DFT results

SrMo6Te6 (P-6) | r²SCAN+rVV10 | interband ε2 (3 eV): 16 | interband ε2 (5 eV): 12
LaSbY (P4/nmm, tetragonal) | r²SCAN+rVV10 | states at the Fermi level: 0.74 per eV per atom
Ca$_{12}$Mg$_6$Sr (R$\bar{3}$, rhombohedral) | r2SCAN | field gradient Vzz (Sr): 2.75 ×10²¹ V/m² | field gradient's asymmetry (Sr): 0.00 | quadrupole coupling size (Sr): 20.3 MHz | highest NQR line (Sr): 3.38 MHz | field gradient Vzz (Mg): 0.42 ×10²¹ V/m² | field gradient's asymmetry (Mg): 0.55
AlGa$_2$Sn (R$\bar{3}$m, rhombohedral) | r2SCAN | electrons per atom (filled shells, Sn 5s): 1.4 | band centre from the Fermi level (filled shells, Sn 5s): -7.01 eV | electrons per atom (filled shells, Sn 5p): 2.4 | band centre from the Fermi level (filled shells, Sn 5p): -3.72 eV
C$_{16}$H$_{16}$N$_6$O$_{12}$ (P$\bar{1}$, triclinic) | r²SCAN + spin-orbit coupling | valence spin splitting: 0.00 meV | valence spin splitting coefficient α: 0.00 eV Å | conduction spin splitting: 0.00 meV | conduction spin splitting coefficient α: 0.00 eV Å
Na$_2$PmS$_4$Y (P2/m, monoclinic) | HSE06 (remark: 4f levels left out) | calculated band gap: 3.15 eV
Bi$_2$InO$_7$Ta (Imma, orthorhombic) | r2SCAN | volume: 13.8 Å³ per atom
Ag$_2$F$_6$NaY (C2/m, monoclinic) | HSE06 | calculated band gap: 4.39 eV
Br$_5$Ca$_2$Fr$_3$I$_2$ (I4/mmm, tetragonal) | r²SCAN shifted to the HSE06 gap + spin-orbit coupling | refractive index at long wavelengths: 1.78 | electronic permittivity: 3.18 | refractive index at 589 nm: 1.82 | birefringence at long wavelengths: 0.013 | birefringence at 589 nm: 0.016 | Abbe number: 30
IrO$_6$TiY (C2/c, monoclinic) | r2SCAN | energy above hull: 64 meV/atom | cohesive energy: 6.15 eV/atom | density: 6.39 g/cm³ | formation energy with spin-orbit coupling: -2.501 eV/atom
AsCdK$_4$P (R3m, rhombohedral) | r²SCAN+rVV10 | formation energy: -0.49 eV per atom
AcGa$_2$Ni (Cmmm, orthorhombic) | r2SCAN | states at Fermi level with spin-orbit coupling: 0.65 per eV per atom